Simulation summary

Formula & System & Functional & Remark & Result \\
\hline
amorphous InGaZnO4 of low density (5.24 g/cm³) & O atom (bonded to 1 In, 1 Ga and 1 Zn; 3.28 Å from the defect) at an O vacancy holding one H (charge -1; as H on metal; the missing O was bonded to 1 In and 2 Zn; nearest metals Zn at 1.9 Å, In at 2.4 Å, Zn at 2.8 Å, Ga at 3.2 Å and Ga at 3.4 Å) & r2SCAN & such values missed their lab check; a learned potential made the glass; metals trap two of the electrons, and in HSE06 such forms are almost never as stable as charge +1 & C_Q(¹⁷O) 3.68 MHz; electric field gradient asymmetry parameter 0.61 \\
amorphous Ga$_{2}$O$_{3}$ (a-Ga$_{2}$O$_{3}$) & O atom (bonded to 3 Ga at 1.87 to 1.97 Å), undefected host, quenched structure no. 3 & HSE06 on r²SCAN geometries & such values missed their lab check; a learned potential made the glass & C_Q(¹⁷O) 5.97 MHz \\
a-InGaZnO (In:Ga:Zn = 3:1:2) & O atom (bonded to 3 In and 1 Zn at 1.91 to 2.27 Å), undefected host, quenched structure no. 2 & r2SCAN & such values missed their lab check; a learned potential made the glass & C_Q(¹⁷O) 2.44 MHz; electric field gradient asymmetry parameter 0.30 \\
a-InGaZnO (In:Ga:Zn = 1:3:6) & O atom (bonded to 1 In, 1 Ga and 1 Zn at 1.85 to 2.30 Å), undefected host, quenched structure no. 4 & LAK on r²SCAN geometries & such values missed their lab check; a learned potential made the glass & C_Q(¹⁷O) 3.92 MHz \\